{"formula": "BaPtAl6", "sg": "Imm2", "xc": "r²SCAN", "shear modulus [GPa]": 49, "Young's modulus [GPa]": 120}